Simulation summary

Crystal & Space group & System & Functional & Remark & Mean distance from Pd to its 8 nearest neighbours [Å] \\
\hline
PdPtIn3Ga & Pma2 & 2 + 2 superlattice & r2SCAN meta-GGA & doubtful: differences from other cells or methods may come from unequal k-meshes, smearings or other settings & 2.731 \\